Calculated properties

Calculations on the gas-phase silylation reaction RhH(CO)4 + Si2H6 → Rh(SiH3)(CO)4 + SiH4 with r2SCAN-D4//ωB97X-D3(BJ) (remark: not checked against measurements) yield an activation enthalpy ΔH‡ at 298 K for the singlet pathway from isolated reactants of 172.0 kJ/mol.
With transition-state theory on ωB97M-V//r2SCAN+rVV10 with a CCSD(T) cluster correction, we obtain for the reaction N-GaMe2* + NH3 → N-GaMe(NH2)* + CH4 (co-reactant's ligand exchange; following N-H* + GaMe3 → N-GaMe2* + CH4; the grafted Ga is bonded to one N and one NH2 of the surface) on beta-Si3N4 (0001) surface, 6.0 NH2/nm² + 6.0 NH/nm² (1.50 nm² simulation cell) (remark: r2SCAN+rVV10 missed its lab check on barriers) a base-10 logarithm of the rate constant (s⁻¹) at 300 °C, with the adsorbed state as the initial state of -0.4 and a base-10 logarithm of the rate constant (s⁻¹) at 400 °C, with the adsorbed state as the initial state of 1.8.
Calculations on the Pt_Si defect in diamond cubic Si (Δμ_i = 0 for all elements, relative to the elemental phases) with r2SCAN with HSE06 band edges (remark: not converged with the cell's size; not checked against measurements) yield a formation energy (E_F = E_g/2) of 0.39 eV and an energetically most favorable charge state, Fermi level halfway between VBM and CBM of 0.00 e.
With rev-vdW-DF2, we obtain for incoming H atom adsorbed on Rh(111) with 9.9 O per nm² already on the surface (periodic surface cell of 1.01 square nanometres) (remark: the search may have missed a lower arrangement of the layer) a q_Bader(ads) of -0.09 e, a work function change upon adsorption, ΔΦ of -0.03 eV and a top harmonic vibrational frequency of the adsorbed species of 1186 cm-1.
With scalar-relativistic r2SCAN, we obtain for an isolated pair of neutral Pt and Au atoms (lowest electronic state found, spin-unrestricted) a N_α − N_β at R = 2 Å of 1, a N_α − N_β at R = 2.2 Å of 1 and a N_α − N_β at R = 2.4 Å of 1.
Calculations on thermal AB-cycle ALD of Mo3Si (A = MoCl5, B = Si3H8) on Si-terminated Mo3Si(110) (doses: 10 Pa for 2 s then 100 Pa for 10 s, with 5 s purges) with a mean-field microkinetic model on optB88-vdW//rev-vdW-DF2 (worse than guessing on published processes) (remark: this model missed its lab check; some by-products' volatility is assumed; no growth of Mo3Si; that may be false, as this functional puts deposition too far uphill; the amount may depend on the film's assumed reach; a gap in growth may be false, as a full layer can jam in the model) yield a net Mo deposition per ALD cycle at 100 °C of 0.028 atoms/nm², a net Si deposition per ALD cycle at 100 °C of 0.055 atoms/nm², a net Mo deposition per ALD cycle at 200 °C of 0.077 atoms/nm² and a net Si deposition per ALD cycle at 200 °C of 0.15 atoms/nm².
Calculations on the gas-phase dissociative ionization e⁻ + InMe2Br → InMe2 + Br⁺ + 2 e⁻ with ωB97M-V//ωB97X-D3(BJ) (remark: not checked against measurements) yield a thermochemical reaction threshold ΔE(0 K) of 15.47 eV.
Calculations on amorphous InGaZnO4 (quenching rate = 270 K/ps) with one O atom replaced by N (oxygen position formerly bound to one zinc (1.93 Å) and two indium atoms (2.06, 2.13 Å)) with HISS (remark: a learned potential made the glass; not checked against measurements, and a related check on crystals missed; a single hole may be bound too weakly; one site in one model; includes a lasting rearrangement of the glass) yield a donor level (0/+1) below E_c of 1.47 eV and a donor level (0/+1) above E_v of 1.89 eV.